Computed values

Ba2RbPCl2 (P-6m2, no. 187), (11-20)-oriented surface, 6.7-Å-thick slab / PBE (remark: doubtful: it includes the strain energy of another functional's geometry) / surface energy: 0.4 J/m2